Simulation summary

tetragonal MgCdZn2Se4 (I-42m, no. 121) by r2SCAN → net moment 0.00 μB per atom
tetragonal Be5Te3Se2 (I-4m2, no. 119) by r2SCAN → calculated Kane energy of the transition across the least direct gap 0.09 eV
tetragonal Zn2TiO4 (P4322, no. 95) by HSE06 → calculated least direct gap 4.17 eV [expt.: Zn2TiO4 (cubic inverse spinel, Fd-3m): optical gap 3.56 eV (direct Tauc plot, phase assigned within multiphase powder, diffuse reflectance Tauc plot)]
rhombohedral Sb4TeSe2 (R-3m, no. 166), (10-11)-oriented surface by r2SCAN+D4 → surface energy 0.45 J/m²